{"compound": "Mn3N", "space_group": "Cmcm", "method": "r2SCAN", "bulk modulus B [GPa]": 99}
{"compound": "ZrCuSb (zirconium copper antimonide)", "space_group": "F-43m", "method": "r2SCAN", "bulk modulus B [GPa]": 107}
{"compound": "ScIr3B (scandium iridium boride)", "space_group": "Pm-3m", "method": "PBEsol", "bulk modulus B [GPa]": 260}
{"compound": "intermetallic LuAl4", "space_group": "Imma", "method": "r2SCAN", "bulk modulus B [GPa]": 86}